Calculated properties

compound & symmetry & functional & average distance from the Li site to its first coordination shell [angstrom] \\
\hline
Li3Nb2S11 & C2/c & DFT-PBEsol & 3.207 \\
Li2LaSbTe3S & Pm & DFT-r2SCAN & 2.977 \\